Simulation summary

When the monoclinic AgCd3PdP3O12(010) surface (C2/c) is calculated with r2SCAN+rVV10, the surface energy γ is 0.86 J/m2.
When the orthorhombic YRbGeO4(010) surface (Pnma) is calculated with r2SCAN+rVV10, the surface energy γ is 0.55 J/m2.
We ran r²SCAN on the tetragonal BeCd4S5(132) surface (I-4) and found that its surface energy γ is 0.49 J/m2.
When the perovskite GaYO3(010) surface (Pnma) is calculated with r2SCAN+rVV10, the surface energy γ is 1.67 J/m2.
When the tetragonal Gd2Ba2O5(102) surface (P4mm) is calculated with r2SCAN+rVV10, the surface energy γ is 0.78 J/m2.
When the (111) surface of MnRh2Ir2Ga3 (F-43m) is calculated with r²SCAN, the surface energy γ is 2.00 J/m2.
We ran r²SCAN on the tetragonal NiB(113) surface (P4_2/nmc) (spin-unpolarized) and found that its surface energy γ is 1.79 J/m2.
We ran r²SCAN on the (210) surface of InAl3N4 (Pmn21) and found that its surface energy γ is 2.07 J/m2.
We ran r2SCAN+rVV10 on the (100) surface of Er2RhSi3 (Fmmm) and found that its surface energy γ is 1.96 J/m2.
When the rhombohedral ScPa2KP4(0001) surface (R-3m) (another termination) is calculated with r²SCAN, the surface energy γ is 0.79 J/m2.
When the (112) surface of RbCeSnSe4 (P4/nbm) is calculated with r²SCAN, the surface energy γ is 0.30 J/m2.
We ran r²SCAN on the hexagonal Ta4CN3(10-18) surface (P6_3/mmc) and found that its surface energy γ is 2.96 J/m2.
We ran r²SCAN on the (11-24) surface of Mo5N6 (P63/mcm) and found that its surface energy γ is 2.05 J/m2.
When the tetragonal Lu2Ca2LiNaSi2O8F4(100) surface (I4_1/acd) is calculated with r²SCAN (remark: may be polar), the surface energy γ is 1.43 J/m2.
When the (2-1-11) surface of Li17N6H (P31m) is calculated with r²SCAN (remark: may be polar), the surface energy γ is 0.79 J/m2.
When the low-temperature phase BiMn(11-20) surface is calculated with r2SCAN+rVV10, the surface energy γ is 0.92 J/m2.